[AM05] cubic NiAgAs in F-43m: theoretical energy band gap = 0.00 eV
[HSE] monoclinic CO2 in Cc: theoretical energy band gap = 9.39 eV
[HSEsol] rhombohedral InBiS2 in R-3m: theoretical energy band gap = 0.00 eV
[WC] tetragonal Au2HgGeS4 in I-42m: theoretical energy band gap = 0.00 eV
[GGA-PBEsol] MgVBr6 in R-3, +3% biaxial strain in the (0001) plane: theoretical energy band gap = 0.00 eV
[r²SCAN] Ti2Co4IrPt in P4/mmm: theoretical energy band gap = 0.00 eV
[r2SCAN+D3(BJ)] orthorhombic TiNb2Ga3 in Cmmm: theoretical energy band gap = 0.00 eV
[HSEsol] monoclinic Sn2ReS3Se3 in Cm: theoretical energy band gap = 0.00 eV